Compound; Symmetry; System; Method; Remark; Result
supported Al_6 cluster on bare TiN(111), Ti-terminated; -; prior to any reaction with the substrate; RPBE; "the same calculation in r2SCAN+rVV10 missed its lab check; a larger cell may hold a lower, longer shape; the slab's magnetism may be an artefact"; energy of the heaped or upright form less the flat-lying form 1.05 eV
bixbyite In2O3; Ia-3; interstitial N, charge +1, spin 1, about C1 symmetry, nucleus: In with 5 O at 2.08 to 2.20 Å and 1 N at 2.25 Å, 2.25 Å from the atom with the most spin; r²SCAN on HSE06 geometries; the isotropic part lacks core polarization; "isotropic part of the ¹¹⁵In hyperfine interaction 18.4 MHz; anisotropic ¹¹⁵In hyperfine interaction constant b (A∥ = a + 2b) 10.0 MHz"
wurtzite-type Al0.67Sc0.33N doped with silicon on 4.17% of the cation sites and carbon on 4.17% of the anion sites; -; σ = 0, single SQS configuration, Al30Sc16Si2C2N46; r²SCAN+rVV10; -; "mean atomic charge of Al from Bader analysis 2.49 e; mean atomic charge of Sc from Bader analysis 1.88 e; mean atomic charge of Si from Bader analysis 3.10 e; mean atomic charge of N from Bader analysis -2.29 e; mean atomic charge of C from Bader analysis -2.91 e"
monoclinic-phase HfO2(-111) without adsorbates; -; one impact of a neutral 25 eV Ar atom, incident along the normal, aimed at a point 0.1 Å from the highest atom, which is O, on a line that passes 0.10 Å from O at the top and 1.82 Å from Hf 0.9 Å below the top, slab at 0 K, at the moment of the greatest force on the projectile; RPBE on r²SCAN geometries; "not checked against measurements; one trajectory, not a mean"; potential energy relative to the slab at rest and the projectile at infinity 10.36 eV
Si(100)-(2×1) with one Cl on each dimer atom and adsorbed Cr(CO)6; -; molecular adsorbate, areal density 0.85 nm⁻²; r²SCAN+rVV10; -; minimum non-bonding separation of adsorbate O from surface Cl 3.32 Å
amorphous GaZnO_x (Ga/Zn = 2/1); -; "Ga atom (neighbours O at 1.82, 1.88 and 1.94 Å; nearest metal Ga at 2.98 Å; 1.71 Å from the defect) with the most spin in its sphere at an O vacancy holding one H (charge 0; as H on metal; the missing O was bonded to 3 Ga; nearest metals Ga at 1.7 Å, Ga at 1.7 Å, Ga at 2.0 Å, Ga at 3.3 Å and Zn at 3.4 Å)"; HSE06 on r²SCAN geometries; "a learned potential made the glass; this form is never the stable one in HSE06"; "s-orbital spin population in the atom's PAW sphere 0.159 electrons; α minus β p-electron population in the atom's PAW sphere 0.121 electrons; net spin of d character in the atom's projector augmented-wave sphere 0.005 electrons"
Cu(111) slab, initially bare, with O surface coverage of 18.2 atoms per square nanometre; -; cell area 0.66 nm²; rev-vdW-DF2//r²SCAN+rVV10; "a rebuilt layer, which a real surface needn't reach; r2SCAN+rVV10 missed its lab check on level shifts; r2SCAN+rVV10's magnetism here may be an artefact"; "electronic work function 5.27 eV; modification-induced work function change, ΔΦ 0.21 eV"
dissociation of adsorbed CH3C(C)CH3 into adsorbed CH3C(C)CH2 and an adsorbed H atom on Al-terminated γ-TiAl(110); -; -; r²SCAN+rVV10//rev-vdW-DF2; "the same calculation in rev-vdW-DF2 missed its lab check; the slab's lower magnetic state isn't used"; barrier height from the adsorbed reactant to the transition state 1.23 eV
dissociative electron attachment to gas-phase SiCl2(CO) producing SiCl2⁻ and CO; -; -; CCSD(T)//ωB97X-D3(BJ); not checked against measurements; thermochemical threshold at 0 K -1.14 eV
wurtzite Al0.75Sc0.25N with Si on 8.33% of the cation sites and C on 8.33% of the anion sites; -; stress-free, one quasi-random Al32Sc12Si4C4N44 cell, single domain; r²SCAN; not checked against measurements; "elastic tensor component C11 334 GPa; elastic tensor component C12 149 GPa; elastic tensor component C13 125 GPa; elastic tensor component C33 246 GPa; elastic tensor component C44 110 GPa"
the gas-phase reaction Zn(NEt2)2 + H2S → Zn(NEt2)(SH) + HNEt2; -; -; transition-state theory on PBE0-D3(BJ); "not checked against measurements; the reactants first form a complex; the barrier from the reactants' complex may be much higher"; "log10(k′/s⁻¹), with k′ the pseudo-first-order rate constant at 100 Pa co-reactant and 200 °C 3.8; log10(k′/s⁻¹), with k′ the pseudo-first-order rate constant at 100 Pa co-reactant and 300 °C 3.5; log10(k′/s⁻¹), with k′ the pseudo-first-order rate constant at 100 Pa co-reactant and 400 °C 3.3"
low-density a-InGaZnO4 model with ρ = 5.53 g·cm⁻³; -; In atom (bonded to 5 O at 2.06 to 2.36 Å), quenched structure 8, no defects; r²SCAN with semicore states; "such values missed their lab check, which had only other elements; a learned potential made the glass"; nuclear quadrupole interaction constant C_Q(¹¹⁵In) 515 MHz
H3PO4-mediated Ga–As bond scission in the GaAs model cluster Ga(OH)2(H2O)-AsH2 in water; -; with 3 extra explicit water molecules and 1 M etchant, route where the new group first attaches to the metal; B3LYP-D4/C-PCM; "this method missed its lab check; the metal has fewer neighbors than in many solids, so may react far more easily than its film; the metal may hold too few waters; ωB97M-V's barriers on metals are below measured ones"; G(top) − G(bottom) at 25 °C for the two points that set the ωB97M-V barrier 65.8 kJ mol⁻¹
single Mo adatom on one layer of pseudomorphic Pt on Ir(111); -; -; r²SCAN+rVV10; "functionals disagree on its spin; the added element's arrangement is assumed"; "shortest distance to an Pt atom at the most stable adsorption site 2.59 Å; adatom z coordinate at its ground-state site, with the clean surface's topmost atom at z = 0 2.09 Å; Bader charge at the most stable site 0.82 e; absolute Hirshfeld spin moment of the adatom at its most stable site 3.38 μB; energy of the hcp hollow relative to the fcc hollow 0.020 eV"
free pair of neutral carbon and silicon atoms; -; most stable electronic state found within the spin-unrestricted approach; scalar-relativistic r²SCAN; -; "S² expectation value at an internuclear distance of 0.3 Å 0.00; S² expectation value at an internuclear distance of 0.35 Å 0.00; S² expectation value at an internuclear distance of 0.4 Å 0.00; S² expectation value at an internuclear distance of 0.45 Å 0.00; S² expectation value at an internuclear distance of 0.5 Å 0.00; S² expectation value at an internuclear distance of 0.6 Å 0.00"
am-Ga2O3; -; "Ga atom (neighbours O at 1.81, 1.90, 1.92 and 2.03 Å; nearest metal Ga at 2.84 Å; 2.18 Å from the defect) at an O vacancy holding one H (charge 0; as H on metal; the missing O was bonded to 2 Ga; nearest metals Ga at 1.2 Å, Ga at 2.2 Å, Ga at 3.2 Å, Ga at 3.5 Å and Ga at 3.5 Å)"; LAK on r²SCAN geometries; "a learned potential made the glass; this form is never the stable one in HSE06"; "s-orbital spin population in the atom's PAW sphere 0.009 electrons; α minus β p-electron population in the atom's PAW sphere 0.014 electrons; net spin of d character in the atom's projector augmented-wave sphere 0.008 electrons"
α-cristobalite SiO2(101) with 4.9 single silanols per nm²; -; "Al atom (in CH3Al; bonded to C, and to 2 O of the surface) of the adsorbed product of the step O-AlMe2* + H → O-AlMe* + CH4 (earlier: AlMe3 monomer binds at O-H and loses Me as CH4), coverage 0.61 per nm²"; r²SCAN on r²SCAN+rVV10 geometries; the product may have lower forms; "Bader effective charge of aluminum in the ground state 1.66 e; final-state Bader charge of Al, including the core-hole charge 2.01 e; ground-state spin moment localized on Al 0.21 μB; local spin moment ms(Al) with the core hole present 0.35 μB; increase in the adsorbate's Bader electron population with the core hole (an overestimate of the charge transfer) 0.33"
gas-phase reaction Sb(OMe)3 → SbH(OMe)2 + HCHO; -; -; ωB97M(2)//PBE0-D3(BJ); not checked against measurements; one-step enthalpic barrier at 298 K 198.5 kJ mol⁻¹
α-Al2O3; R-3c; C on Al's site next to interstitial O, charge 0, spin 1/2, about C1 symmetry, nucleus: Al with 6 O at 1.81 to 2.08 Å, 1.88 Å from the atom with the most spin; HSE06; "this charge is never the stable one; the isotropic part lacks core polarization"; "isotropic ²⁷Al HFCC -16.9 MHz; ²⁷Al dipolar hyperfine coupling b (A∥ = a_iso + 2b) 1.09 MHz"
the reaction HCO* → CO* + H* on Si/Ti-terminated C54-TiSi2(131) (axes a < b < c); -; -; harmonic transition-state theory on r²SCAN+rVV10//rev-vdW-DF2; the same calculation in rev-vdW-DF2 missed its lab check on barriers; "log10 of the forward rate constant in s⁻¹ at 200 °C 7.1; log10 of the forward rate constant in s⁻¹ at 300 °C 8.2; log10 of the forward rate constant in s⁻¹ at 400 °C 9.0; log10 of the reverse rate constant in s⁻¹ at 300 °C, per site at unit coverages 9.9"
gas-phase CO⁺ formation via e⁻ + Mo(CO)4(PH3) → Mo(CO)3(PH3) + CO⁺ + 2e⁻; -; -; PBE0-D3(BJ)//ωB97X-D3(BJ); not checked against measurements; thermochemical threshold at 0 K 15.71 eV
the gas-phase dissociation SnCl3(dmae)⁻ → SnCl2(dmae) + Cl⁻; -; dmae: 2-dimethylaminoethoxo; ωB97M-V//ωB97X-D3(BJ); not checked against measurements; reaction energy for dissociation at 0 K 1.81 eV
bare Ru(0001); -; "reaction [C4H7O2]* + Ru(EtCp)2 → EtCp* + [C4H7O2]Ru(EtCp)* (Ru(EtCp)2 = bis(ethylcyclopentadienyl)ruthenium) at a full inhibitor layer of butanoic acid (bound by nPrCOOH → C4H7O2* + ½ H2; 6.3 per nm²), less one molecule per cell,, 1.57 nm² cell, gas at 10 Pa"; transition-state theory on optB88-vdW//r²SCAN+rVV10; "not checked against measurements; from a constrained structure, not a true saddle; the final products' energy is unknown; with estimated vibrations"; "log10(net TOF / s⁻¹) at 150 °C, without competing reactions -84.0; log10(net TOF / s⁻¹) at 250 °C, without competing reactions -68.3; log10(net TOF / s⁻¹) at 350 °C, without competing reactions -57.5"
Al-doped rutile TiO2 with 2 Al replacing Ti and 1 O vacancy per 16 formula units; -; most energetically favorable configuration examined, (100) film with 0% biaxial misfit strain, symmetry Cm; PBEsol; "not checked against measurements; functionals give different space groups"; "E(strained) − E(stress-free) 0.0 meV per formula unit; mean in-plane stress σ∥ (tension positive) 0.0 GPa"